Calculated properties

formula; space group; case; theory; result
AlScN2; R3m; neutral nitrogen vacancy defect (next to 3 Al and 1 Sc), 32-atom cell; HSE; "calculated maximum gap around the Fermi energy 1.175 eV; calculated electronic gap between occupied and empty levels 0.000 eV"
Co2PbF6; P-31m; -; HSEsol; "calculated maximum gap around the Fermi energy 4.656 eV; calculated electronic gap between occupied and empty levels 4.656 eV; maximum spin magnetic moment on a single atom 2.773 μ_B"
Al2CO; P-4m2; neutral carbon vacancy defect, 32-atom cell; GGA-PBEsol; "calculated maximum gap around the Fermi energy 0.431 eV; calculated electronic gap between occupied and empty levels 0.000 eV"
Zn7CdS6Se2; P3m1; -; DD-r2SCANH; "calculated maximum gap around the Fermi energy 3.048 eV; calculated electronic gap between occupied and empty levels 3.048 eV"
Zr2TiS6; -; neutral Zr vacancy in a sheet, 27-atom cell; HSE; "calculated maximum gap around the Fermi energy 1.858 eV; calculated electronic gap between occupied and empty levels 1.858 eV"
ZnGeO3; Pnma; -; B1WC; "calculated maximum gap around the Fermi energy 3.652 eV; calculated electronic gap between occupied and empty levels 3.652 eV"
CsH4AlO2F4; C2/c; neutral interstitial aluminum, 24-atom cell; r²SCAN; "calculated maximum gap around the Fermi energy 3.103 eV; calculated electronic gap between occupied and empty levels 1.891 eV"
In4GaP2Sb3; P1; neutral In vacancy (site 2 of 4), 30-atom cell; r²SCAN; "calculated maximum gap around the Fermi energy 0.343 eV; calculated electronic gap between occupied and empty levels 0.000 eV"